## breakdown of RhCl(PF3)2* into RhCl(PF3)* and PF3* on an Rh(111) surface carrying a preadsorbed Al layer of 11.4 atoms per nm², supercell area of 1.57 nm²
rev-vdW-DF2 results
remark: the surface itself rearranges; counts from the reactant's rearranged layer; the top may be too high, as its layer is in a higher form than the reactant's; the search may have missed a lower arrangement of the layer
d_TS(Rh-P), breaking bond: 2.86 angstrom
transition-state imaginary-mode wavenumber with immobile slab atoms, sign dropped: 84 cm^-1
Bader charge on the adsorbate in the transition state (net): -2.52 e
ZPE correction to the forward barrier: -0.03 eV

## reaction Rh(PF3)* → Rh* + PF3* on Al/Rh-terminated RhAl(110) precovered with 11.9 Al per nm², supercell area of 1.01 nm²
rev-vdW-DF2 results
d_TS(Rh-P), breaking bond: 3.00 angstrom
transition-state imaginary-mode wavenumber with immobile slab atoms, sign dropped: 79 cm^-1
Bader charge on the adsorbate in the transition state (net): -1.98 e
ZPE correction to the forward barrier: -0.04 eV